We ran dielectric-dependent PBE0 on InGaAs$_2$ with an a-Hf$_{0.7}$Si$_{0.3}$O$_2$ overlayer (remark: a learned potential made the glass; this method failed its lab check) and found that its calculated gate dielectric bandgap is 6.901 eV.